Computed values

Crystal & Symmetry & Functional & Refractive index at 589 nm (at 19° from c) & Refractive index at 589 nm (along b) & Refractive index at 589 nm (at 12° from a) \\
\hline
Br1 Cl2 O1 Ta1 & C2/m & r2SCAN+rVV10 shifted to the HSE06 gap & 2.12 & 2.16 & 2.30 \\